## Mo4 Nb3 W1 (space group P4/mmm), neutral vacant Mo site (14-fold site), 32-atom cell, from the pure elements
LDA results
remark: doubtful: it includes the strain energy of another functional's geometry
defect formation energy: 4.12 eV

## Al4 As1 N1 P2 (space group Cm), neutral vacant P site (site 2 of 2), 32-atom cell, from the pure elements
HSE06 results
remark: doubtful: it includes the strain energy of another functional's geometry
defect formation energy: 3.79 eV

## Mo3 Nb2 (space group R$\bar{3}$m), neutral vacant Mo site (next to 4 Mo and 4 Nb), 35-atom cell, Nb-rich
optPBE-vdW results
remark: doubtful: it includes the strain energy of another functional's geometry
defect formation energy: 3.38 eV

## As2 Ga1 In3 N2 (space group Amm2), neutral vacant In site (site 1 of 2), 32-atom cell, from the pure elements
HSE06 results
remark: doubtful: it includes the strain energy of another functional's geometry
defect formation energy: 3.43 eV